With B2GP-PLYP-D3(BJ)//ωB97X-D3(BJ), we obtain for gaseous AlMe2(OEt) (name: ethoxodimethylaluminium) (remark: not checked against measurements; the ion is at best metastable) an adiabatic electron affinity of -0.12 eV and an anion vertical detachment energy of 0.68 eV.
Calculations on the reaction 1/2 [RhCl3]2(g) + 3/2 HCHO(g) → Rh(s) + 3/2 CO(g) + 3 HCl(g) with CCSD(T) with measured sublimation enthalpies yield a reaction enthalpy at 298 K of -2.53 eV.
Calculations on Nᵢ in zinc blende GeSi (space group F4̄3m) with DD-RSH-CAM yield a distance from the N atom to its nearest neighbour, Si (charge +1) of 1.73 Å, a distance from the N atom to its nearest neighbour, Si (charge 0) of 1.71 Å and a distance from the N atom to its nearest neighbour, Si (charge -1) of 1.69 Å.
With binary-encounter-Bethe (BEB) theory on Hartree-Fock orbitals with an ωB97M-V threshold, we obtain for gaseous VBr2 (name: vanadium dibromide) (remark: not checked against measurements; Hartree-Fock's electronic state may differ from DFT's; may be too high, from the shift of the highest orbital) an electron-impact ionization rate coefficient (Maxwellian electrons, kT = 2 eV) of 8.2e-16 m³/s, an electron-impact ionization rate coefficient (Maxwellian electrons, kT = 3 eV) of 5.5e-15 m³/s, an electron-impact ionization rate coefficient (Maxwellian electrons, kT = 5 eV) of 2.9e-14 m³/s and an electron-impact ionization rate coefficient (Maxwellian electrons, kT = 10 eV) of 1.2e-13 m³/s.
With CCSD(T)//ωB97X-D3(BJ), we obtain for gaseous SiH3SiH (name: silylsilylene) a vertical ionization energy of 8.88 eV and an adiabatic ionization energy of 8.31 eV.
With HSE, we obtain for Ag on W's site in free-standing monolayer 2H-WSe2 (remark: a lower bound, as the guest's own compounds aren't counted; not checked against measurements) a formation energy when neutral (W-rich, with Ag from fcc Ag) of 5.81 eV and a formation energy when neutral (Se-rich, with Ag from fcc Ag) of 3.86 eV.
Calculations on BCl3 adsorbed on bare Cu(100) (coverage 0.99 per nm², intact) with r2SCAN+rVV10 yield a net Bader charge on the adsorbate of -0.64 e and a work function change on adsorption of 0.06 eV.
With r2SCAN with a full core hole, we obtain for the mean spectrum of 8 random O atoms in amorphous indium gallium zinc oxide with an atomic ratio of In:Ga:Zn = 2:1:2 (melt-quench model no. 2, without defects, 1 eV smearing, energy calibration from the experimental ZnO peak position) (remark: such values missed their lab check; a learned potential made the glass) an onset of the O K-edge absorption (where the cross-section reaches 0.25 Mb) of 531.70 eV, a centroid of the O K-edge absorption (over 528 to 548 eV) of 538.43 eV, a peak energy of the O K-edge absorption (1st of 2 peaks) of 533.9 eV and a peak energy of the O K-edge absorption (2nd of 2 peaks) of 537.1 eV.
Calculations on the TiCl₂ + Br⁻ channel of DEA to gaseous TiCl₂Br with PBE0-D3(BJ)//ωB97X-D3(BJ) (remark: not checked against measurements) yield a thermochemical threshold energy at 0 K of 0.55 eV.
Calculations on an O atom (bonded to 1 Ga and 2 Zn at 1.84 to 1.94 Å) (the higher in coupling of 2 such) in amorphous indium gallium zinc oxide with an atomic ratio of In:Ga:Zn = 1:1:2 (defect-free, melt-quenched sample 6) with r2SCAN with semicore states (remark: such values missed their lab check; a learned potential made the glass) yield a quadrupole coupling C_Q of ¹⁷O of 5.45 MHz.
Calculations on interstitial Cu in bixbyite In2O3 (space group Ia-3) with HSE (remark: a lower state may be missing; a charge may not be stable; the carriers may be the host's own; this method missed its lab check) yield a highest stable charge of 3 e.
Calculations on As-doped wurtzite Al₀.₇₅Sc₀.₂₅N (4.17% anion substitution) (stress-free, Al₃₆Sc₁₂N₄₆As₂ SQS supercell, one configuration) with HSE (remark: the same calculation in r2SCAN+rVV10 missed its lab check) yield an optical permittivity perpendicular to c of 4.88 and an optical permittivity along c of 5.11.
With r2SCAN on r2SCAN+rVV10 geometries, we obtain for the reaction Si-O + NH3 → Si-NH2 + H-O of one molecule with one Si-O bond in carbon-doped oxide (SiCOH) with two CH3 for every three Si (amorphous Si₂₇C₁₈O₄₅H₅₄ model) (arithmetic mean across 3 typical bonds) (remark: the same calculation in r2SCAN+rVV10 missed its lab check on reaction energies; the glass is a bond-switching model) a reaction energy (from the free gas and the empty glass, negative if favourable) of 0.86 eV.
Calculations on a single interstitial Cu atom in a-Hf₂Si₂O₅N₂ (average of the lowest-energy sites of the cells) with PBEsol on r2SCAN geometries (remark: not checked against measurements; a learned potential made the glass) yield a transition level above valence band (+2/+1) of 0.17 eV and a transition level above valence band (+1/-1) of 2.17 eV.
With transition-state theory on r2SCAN+rVV10, we obtain for the reaction N-H* + MoCl5 → N-MoCl4* + HCl at a full inhibitor layer of butanoic acid (bound by nPrCOOH + NH2* → C4H7O2* + NH3; 4.3 per nm²) on amorphous Si3N4 with 4.3 NH2 and 4.3 NH per nm² (1.16 nm² cell, gas at 10 Pa) (remark: not checked against measurements; from a constrained structure, not a true saddle; its edge-sharing tetrahedra may be unusually reactive; its electronic state is in doubt; one patch of a glass that a learned potential made; the slab has a lower form; with estimated vibrations) a Arrhenius activation energy of the reaction from the adsorbed state (400 °C) of 1.81 eV, a log10 of the prefactor of the reaction from the adsorbed state in s⁻¹ (400 °C) of 10.7 and a log10 of the rate constant of the reaction from the adsorbed state in s⁻¹ (400 °C) of -2.9.
Calculations on interstitial F in Au (space group Fm-3m) with r²SCAN (remark: not checked against measurements) yield a formation energy relative to that of F's most stable site of 0.78 eV.
With r2SCAN+rVV10, we obtain for Ni-doped, O-deficient tetragonal HfO₂ (P42/nmc) with Ni on 9.38% of cation sites and compensating vacancies on 4.69% of O sites (stress-free, Hf₂₉Ni₃O₆₁ SQS supercell, one configuration) (remark: the tetragonal cell is distorted, and is tetragonal only on average) a mean Bader charge of Ni of 1.32 e, a mean Bader charge of Hf of 2.73 e and a mean Bader charge of O of -1.36 e.
With r²SCAN, we obtain for w-ZnO with 4.17% Ga and 2.08% compensating vacancies on the cation sublattice (stress-free, Zn₄₅Ga₂O₄₈ SQS supercell, one configuration) (remark: the same calculation in r2SCAN+rVV10 missed its lab check) an optical permittivity perpendicular to c of 4.26 and an optical permittivity along c of 4.32.
Calculations on substitutional F at the O site in amorphous InGaZnO₄ quenched at 3 K/ps (charge -1, as a fluoride ion, with two electrons trapped near it, with F bonded to In at 2.08 Å, In at 2.26 Å) with r²SCAN (remark: a learned potential made the glass; in a larger cell the conduction band may take its electrons; the ion has left its site, so it's more like an interstitial near a neutral vacancy) yield a highest harmonic wavenumber of the defect's atoms, with the host held of 427 cm-1 and a Bader charge of that F of -0.80 e.
Calculations on O elimination from cyclo[CH(O)CHCHCHCHCH]* to give C₆H₆* and O* on the (321) facet of Mo with r2SCAN+rVV10//rev-vdW-DF2 (remark: the same calculation in rev-vdW-DF2 missed its lab check) yield an activation barrier from the adsorbed reactant of 0.25 eV.
With r2SCAN-D4//ωB97X-D3(BJ), we obtain for the ligand redistribution SiCl(CH₃)₃(g) + AlH₃(g) → SiH(CH₃)₃(g) + AlH₂Cl(g) (remark: not checked against measurements) an activation enthalpy at 298 K (from separated reactants, singlet path) of -2.8 kJ/mol.
Calculations on the gas-phase dissociation WH2F2⁺ → WHF2 + H⁺ with ωB97M-V//ωB97X-D3(BJ) (remark: not checked against measurements; a ground state's spin is unsure) yield a dissociation energy at 0 K of 8.14 eV.
With r2SCAN+rVV10, we obtain for an N dangling bond bonded to three Ga in the Al₂SiO₅/GaN(0001) interfacial region (1.0 Å into the GaN from interface 2, the N face, (000-1), of GaN against Al2SiO5, total charge 0, reaction: N• + H2 → N-H + H) (remark: one path at one site in one model; not checked against measurements) a forward barrier of 0.21 eV, a reverse barrier of 0.58 eV and a reaction energy (final less initial state) of -0.37 eV.
Calculations on the gas-phase reaction ZrCl4 + HF → ZrFCl3 + HCl with PBE0-D3(BJ) (remark: not checked against measurements; the reactants first form a complex; the barrier from the reactants' complex may be much higher) yield an activation enthalpy at 298 K (one step, from separated reactants) of -2.7 kJ/mol and an activation entropy at 298 K and 1 bar (one step, from separated reactants) of -127 J/(mol K).
Calculations on a S_O-Fᵢ pair in monoclinic hafnium oxide (charge +1, on the O site with 3 Hf at 2.04 to 2.14 Å, atom: Hf with 6 O at 2.07 to 2.23 Å, 1 F at 2.16 Å and 1 S at 2.93 Å, 2.2 Å from the defect) with HSE06 ΔSCF on r2SCAN geometries (remark: such values missed their lab check, which had only other elements; the frozen core may make Hf's shifts 10 to 20% too large) yield a core-level Hf 4f binding-energy shift (relative to the perfect crystal) of 0.43 eV.
Calculations on a perovskite cell of 8 BaTiO₃ units with 3 of its barium atoms replaced by calcium (one quasi-random cell, stress-free, space group Pmm2) with r2SCAN+rVV10 (remark: not checked against measurements) yield a largest displacement of O from its ideal site of 0.12 Å.
With HSE06 (partly with r2SCAN force constants) + T-matrix and Boltzmann transport, we obtain for Mnᵢ in wurtzite aluminum nitride (charge state +1, free-carrier scattering neglected, defect concentration 1 × 10²⁰ cm⁻³) (remark: the same calculation in r2SCAN missed its lab check on dopants that give free carriers; the defect's scattering is probably a little low) a mean phonon-defect scattering rate from the force-constant change alone (2 THz) of 0.15 ns⁻¹, a mean phonon-defect scattering rate from the force-constant change alone (3 THz) of 0.73 ns⁻¹, a mean phonon-defect scattering rate from the force-constant change alone (4 THz) of 2.1 ns⁻¹, a mean phonon-defect scattering rate from the force-constant change alone (6 THz) of 16 ns⁻¹, a mean phonon-defect scattering rate from the force-constant change alone (8 THz) of 83 ns⁻¹ and a mean phonon-defect scattering rate from the force-constant change alone (12 THz) of 91 ns⁻¹.
Calculations on one Kr atom in hydrogenated a-SiCN containing 39 atom % H (Si₃₆N₂₂C₂₈H₅₄ supercell) (diffusion bottleneck in a single cell, its center 1.34 Å from the closest atom of the guest-free glass, closest contact d(Kr–H) = 2.40 Å) with r2SCAN+rVV10 (remark: the glass is a bond-switching model) yield a length of the hop over the barrier of 4.5 Å, a largest net move of an atom of the glass in the hop over the barrier of 2.1 Å, a barrier of that single hop from its shallower side (at coarser settings) of 0.29 eV and a barrier of that single hop from its deeper side (at coarser settings) of 2.25 eV.
Calculations on the gas-phase reaction Al(dmap)Cl2 → AlCl2 + dmap (dmap: 1-dimethylamino-2-propoxide) with r2SCAN+rVV10//PBE0-D3(BJ) (remark: not checked against measurements) yield a reaction enthalpy at 298 K of 555.7 kJ/mol.
Calculations on CH3 adsorbed on Ru(10-15) with RPBE//rev-vdW-DF2 (remark: the same calculation in rev-vdW-DF2 missed its lab check on binding energies) yield a harmonic free energy of adsorption at 10 Pa (200 °C) of -0.92 eV, a harmonic free energy of adsorption at 10 Pa (300 °C) of -0.68 eV and a harmonic free energy of adsorption at 10 Pa (400 °C) of -0.45 eV.
Calculations on a 3-atom Au cluster on the bare, p(2×2)-reconstructed Ge(100) surface with buckled dimers (lowest-lying isomer found, unreacted with the support) with GGA-PBEsol (remark: the same calculation in r2SCAN+rVV10 missed its lab check; may include a change of the surface itself; rests on an intact structure that is metastable against reacting with the surface) yield a binding energy per atom against isolated adatoms (positive if bound) of 0.26 eV, an energy to detach one atom as an isolated adatom of 0.58 eV, an energy per atom relative to the bulk metal of 0.50 eV and a binding energy per atom against free atoms (positive if bound) of 3.23 eV.
Calculations on Au_Si in diamond cubic silicon (space group Fd3̄m) (charge +1, spin 1, about Cs symmetry, nucleus: Au with 4 Si at 2.44 to 2.47 Å, part of the defect and with the most spin) with DD-PBE0 on HSE06 geometries (remark: the ground state is unsure) yield a net spin on the atom (in its Voronoi cell) of 0.314 electrons.